{"formula": "antiferroelectric NaCN", "case": "(001) facet, 19.4 Å thick film", "xc": "DFT-LDA", "remark": "doubtful: it includes the strain energy of another functional's geometry", "specific surface energy [J/m2]": 0.55}
{"formula": "CN", "sg": "Pnnm, orthorhombic", "case": "(010) facet, 10.6 Å thick film", "xc": "DFT-LDA", "remark": "doubtful: it includes the strain energy of another functional's geometry", "specific surface energy [J/m2]": 2.30}
{"formula": "Sr2PtH6", "sg": "Cmce", "case": "(110) surface, 5.1 Å film", "xc": "WC", "remark": "doubtful: it includes the strain energy of another functional's geometry", "specific surface energy [J/m2]": 0.65}
{"formula": "Sr5MgIn4", "sg": "P4/mmm, tetragonal", "case": "(110) facet, 5.7 Å thick film", "xc": "r²SCAN", "specific surface energy [J/m2]": 0.57}
{"formula": "CsAuSe3", "sg": "C2/c, monoclinic", "case": "(001) facet, 3.5 Å thick film", "xc": "BLYP", "remark": "doubtful: it includes the strain energy of another functional's geometry", "specific surface energy [J/m2]": 0.07}
{"formula": "BeZnTe2", "sg": "Pna21, orthorhombic", "case": "(010) facet, 4.1 Å thick film", "xc": "r²SCAN", "specific surface energy [J/m2]": 0.27}
{"formula": "Ni6In2C", "sg": "Fm-3m, cubic", "case": "(111) facet, 8.6 Å thick film", "xc": "HSE", "remark": "doubtful: it includes the strain energy of another functional's geometry", "specific surface energy [J/m2]": 1.48}
{"formula": "CrSi", "sg": "P4/nmm, tetragonal", "case": "(100) facet, 10.5 Å thick film", "xc": "DFT-LDA", "remark": "doubtful: it includes the strain energy of another functional's geometry", "specific surface energy [J/m2]": 3.40}
{"formula": "Ti3Cu", "sg": "P4/mmm, tetragonal", "case": "(110) facet, 8.1 Å thick film", "xc": "r²SCAN", "specific surface energy [J/m2]": 1.97}
{"formula": "RuNiCuAl2", "sg": "I4mm, tetragonal", "case": "(100) facet, 8.9 Å thick film", "xc": "HSE", "remark": "doubtful: it includes the strain energy of another functional's geometry", "specific surface energy [J/m2]": 2.38}
{"formula": "Pt5Cu2Ga", "sg": "Pbam, orthorhombic", "case": "(100) facet, 10.7 Å thick film", "xc": "PET-OMAD-S (machine-learned potential)", "specific surface energy [J/m2]": 2.01}
{"formula": "V5Se2S2", "sg": "C2/m, monoclinic", "case": "(001) facet, 6.4 Å thick film", "xc": "r²SCAN+D3(BJ)", "remark": "doubtful: it includes the strain energy of another functional's geometry", "specific surface energy [J/m2]": 0.85}